DFT-r2SCAN gives an O atom (bonded to 1 In, 1 Ga and 2 Zn; 3.16 Å from the defect) at an O vacancy (charge 0; the missing O was bonded to 1 Ga and 3 Zn; nearest metals Ga at 1.6 Å, Zn at 1.8 Å, Zn at 1.8 Å, Zn at 3.1 Å and Ga at 3.4 Å) in amorphous InGaZnO4 quenched at 3 K/ps (remark: such values missed their lab check; a learned potential made the glass) a ¹⁷O quadrupolar coupling constant C_Q of 2.73 MHz and a ηQ of 0.35.
PBE0-D3(BJ)/SMD//B3LYP-D4 with 12 explicit outer waters gives the aqueous equilibrium [TiF6]²⁻ + F⁻ ⇌ [TiF7]³⁻ (remark: the same calculation in ωB97M-V/SMD missed its lab check; the method's mean absolute error on like measurements is 2.2 log units; a species often fell apart among outer waters) a base-10 logarithm of the binding constant K at 25 °C of -17.1.
optB88-vdW//rev-vdW-DF2 predicts that SiHCH2CHCH2 adsorbed on Si-terminated PtSi(011) (axes b < a < c) (remark: the same calculation in rev-vdW-DF2 missed its lab check) has a formation energy taking CH4(g), SiH4(g) and H2(g) as reference states of 1.22 eV.
rev-vdW-DF2 predicts that RhCl on Cl/Rh(211) at an Cl precoverage of 3.7 atoms/nm² (A = 1.07 nm²) has a shortest Rh(adsorbate)–Rh(surface) bond length of 2.53 Å, a shortest Cl–Rh bond length between adsorbate and surface of 2.42 Å and an adsorbate Rh–Cl bond length of 2.36 Å.
r2SCAN+rVV10 predicts that Lu-doped monoclinic ZrO2 (P21/c) with Lu on 6.25% of cation sites and charge-compensating vacancies on 1.56% of O sites (Zr30Lu2O63 SQS supercell, one configuration, matched to the polar phase's (001) plane at +2% biaxial strain, own lowest-energy orientation) has an effective coordination of Lu atoms of 6.3, an average first-shell bond length of Lu of 2.203 Å, an effective coordination of Zr atoms of 6.6, an average first-shell bond length of Zr of 2.139 Å, an effective coordination of O atoms of 3.4 and an average first-shell bond length of O of 2.143 Å.
harmonic transition-state theory on r2SCAN+rVV10//rev-vdW-DF2 gives the elementary step SiBrCH3* + * → CH3* + SiBr* on Si-terminated TaSi2(10-12) (remark: the same calculation in rev-vdW-DF2 missed its lab check on barriers; a lower path, on which other bonds change too, may exist) a log10 of the forward rate constant in s⁻¹ at 200 °C of -1.6, a log10 of the forward rate constant in s⁻¹ at 300 °C of 0.9, a log10 of the forward rate constant in s⁻¹ at 400 °C of 2.7 and a log10 of the reverse rate constant in s⁻¹ at 300 °C, per site at unit coverages of -2.6.
rev-vdW-DF2 predicts that adsorbed RhH(PF3)3 on the Si-terminated (011) surface of MnP-type RhSi (axis convention b < a < c) has a total net Bader charge summed over the adsorbate atoms of -0.25 e, an adsorbate-induced work function change, one adsorbate per 1.58 nm² of 0.04 eV and a wavenumber of the stiffest harmonic adsorbate mode of 1339 cm-1.
r2SCAN+rVV10 on rev-vdW-DF2 geometries gives an ordered monolayer of the carboxylic acid C19H38O2 (R-COOH → RCOO* + ½ H2, R = octadecyl) on clean Au(111) (areal density 4.58 nm⁻², 1-molecule supercell) (remark: this kind of calculation missed its lab check; such changes were mostly too negative; without the herringbone reconstruction) a WF shift vs. uncoated substrate of -0.74 eV.